First-principles data

| Formula | Symmetry | System | Theory | Remark | Voronoi spin population of the atom [electrons] |
|---|---|---|---|---|---|
| monoclinic hafnia | P21/c | defect pair of a Lu substitutional on Hf and a Sc substitutional on Hf, charge -1, spin 1/2, about C1 symmetry, nucleus: Hf with 7 O at 2.03 to 2.27 Å, 3.87 Å from the atom with the most spin | PBEsol on HSE06 geometries | this charge is never the stable one | -0.001 |